Compound & Symmetry & Theory & Remark & Formation enthalpy [eV per atom] \\
\hline
BiNb2S6 & C2/m, #12 & PBEsol & - & -0.70 \\
SnRb2BrI3 & I4mm, #107 & PET-OMat-S (machine-learned potential) & - & -1.24 \\
Ni2HfY & P4/mmm, #123 & SOGGA & - & -0.40 \\
CdSbSe2I & C2/m, #12 & PBEsol & - & -0.46 \\
PtPdSi & P4/nmm, #129 & SCAN & doubtful: it includes the strain energy of another functional's geometry & -0.82 \\
Ni3CoGeSi3 & R3, #146 & r2SCAN & - & -0.31 \\
strontium lanthanum gallate & I4mm, #107 & MACE-MPA-0 (machine-learned potential) & - & -2.87 \\
In8Zn & I4/mmm, #139 & r2SCAN & - & 0.05 \\
Pd6SbTe2 & I4mm, #107 & LDA & doubtful: it includes the strain energy of another functional's geometry & -0.35 \\
Al3GaAsSb3 & P3m1, #156 & LDA & doubtful: it includes the strain energy of another functional's geometry & -0.16 \\
NaYO2 & I41/amd & r2SCAN & - & -3.11 \\
Pd2GeO6 & C2/m & MS-PBEl & doubtful: it includes the strain energy of another functional's geometry & -0.76 \\
VNi & R-3m & MS-B86bl & doubtful: it includes the strain energy of another functional's geometry & 0.00 \\
Mg4LaAl3 & P4/mmm & r²SCAN+SOC & - & -0.15 \\
Sn3Pd2Ag6Sb & Pmm2, #25 & LDA & doubtful: it includes the strain energy of another functional's geometry & 0.13 \\
BiInCuAu3 & P3m1, #156 & TM & doubtful: it includes the strain energy of another functional's geometry & 0.02 \\